## tetragonal ordered PbTe₀.₅S₀.₅ (space group No. 123)
PET-OMAD-S (machine-learned potential) results
cell volume per atom: 30.0 Å³/atom

## monoclinic YInGa₂O₆ (space group No. 8)
SevenNet-l3i5 (machine-learned potential) results
cell volume per atom: 12.8 Å³/atom

## LiNbO3-type zinc metatitanate (space group No. 161), uniaxial strain ε = +1.5% along [11̄00]
PBEsol0 results
calculated E_gap: 5.22 eV
experiment: unstrained ZnTiO3 (R-3): band gap = 3.1 eV

## monoclinic ordered CdSn₂S₁.₅Se₁.₅ (space group No. 10)
MACE-MPA-0 (machine-learned potential) results
formation energy from the elements: -0.44 eV atom⁻¹

## monoclinic ordered In₀.₅Al₀.₁₂₅Ga₀.₃₇₅P₀.₇₅As₀.₂₅ (space group No. 6), (001) biaxial strain, ε_∥ = -2.4%, ε_⊥ = 0
GFN1-xTB (tight binding) results
strain energy per atom: 13.81 meV per atom
mean in-plane normal stress in the tension-positive convention: -4.011 GPa

## rhombohedral SbNi₂AlO₆ (space group No. 146), +2% biaxial strain parallel to (0001)
DFT (PBE) results
m_e*: 0.35 mₑ

## monoclinic ordered Sn₀.₅Ge₀.₅Se₀.₈₇₅Te₀.₁₂₅ (space group No. 6)
rVV10 results
cell volume per atom: 27.7 Å³/atom

## orthorhombic ordered Si₀.₁Ge₀.₉ (space group No. 44)
DFT (PBEsol) results
formation energy from the elements: 0.01 eV atom⁻¹

## tetragonal Cu₂Co₃Ni₃ (space group No. 115)
DFT (PBEsol) results
cell volume per atom: 10.6 Å³/atom

## tetragonal Cu₅FBr₄ (space group No. 139)
DFT (PBEsol) results
crystal density: 6.117 g/cc
mean nearest-neighbor separation: 2.347 Å
lattice parameter a: 8.380 Å
cell length c: 5.075 Å
Cu-site bond distance averaged over the first neighbor shell: 2.504 Å

## cubic tetranickel nitride (space group No. 221)
r2SCAN meta-GGA results
remark: doubtful: it includes the strain energy of another functional's geometry
formation energy from the elements: 0.07 eV atom⁻¹

## zincblende gallium bismide
DFT (PBE) results
remark: without LO-TO splitting
highest optical phonon frequency at Γ: 169 1/cm

## orthorhombic ordered Ge₀.₈Si₀.₂ (space group No. 74), -3% biaxial strain parallel to (001)
DFT (PBEsol) results
longest Si bond length in the first coordination shell: 2.383 Å
(001) out-of-plane strain: 2.278 %

## tetragonal tin(IV) oxide (space group No. 137), at 2 GPa
rigid-ion Morse (force field) results
lowest Γ-point phonon frequency excluding acoustic modes (imaginary reported as negative): 40.06 1/cm

## rhombohedral LaAgO₂ (space group No. 166), uniaxial strain ε = -2% along [0001]
DFT-LDA results
lowest Γ-point phonon frequency excluding acoustic modes (imaginary reported as negative): 86.91 1/cm

## tetragonal Li₂BaTa₂O₇ (space group No. 139)
MACE-MPA-0+D3(BJ) (machine-learned potential) results
C44: 82.15 GPa
polycrystalline Poisson's ratio ν (Hill average): 0.250
longitudinal sound speed in the polycrystalline material: 5.354 km s⁻¹
aggregate shear-wave velocity V_S: 3.090 km s⁻¹
Debye temperature (elastic): 442.4 K

## tetragonal La₂FeAlO₆ (space group No. 123), at 20 GPa
vdW-DF-cx results
net magnetization: 0.16 μB per atom

## ZrSSe, sheet
HSE06 hybrid DFT results
remark: doubtful
ionisation energy: 6.33 eV

## tetragonal ordered PbS₀.₆Te₀.₄ (space group No. 139), +0.75% biaxial strain parallel to (110)
DFT-LDA results
cell volume per atom: 28.6 Å³/atom

## monoclinic ordered Hf₀.₅Zr₀.₅O₂ (space group No. 7)
DFT (PBE) results
harmonic mean of the directional hole effective masses: 1.855 mₑ

## orthorhombic GeSi₂O₆ (space group No. 21), at the lattice parameters of SnSi₂O₆
DFT-LDA results
remark: doubtful
harmonic mean of the directional hole effective masses: 3.089 mₑ

## cubic elemental iron (space group No. 225)
WC+SOC results
remark: doubtful
electronic density of states near the Fermi level (within about 0.2 eV): 1.620 states/eV per atom
average electron speed at the Fermi level: 3.707 10⁵ m/s

## L12 Pt₃Ga
DFT (PBE) results
C44: 93.92 GPa
polycrystalline Poisson's ratio ν (Hill average): 0.338
longitudinal sound speed in the polycrystalline material: 4.245 km s⁻¹
aggregate shear-wave velocity V_S: 2.098 km s⁻¹
Debye temperature (elastic): 282.5 K

## monoclinic PbSbS₂Br (space group No. 12), uniaxial strain ε = +2% along [100]
DFT (PBE) results
harmonic mean of the directional hole effective masses: 0.980 mₑ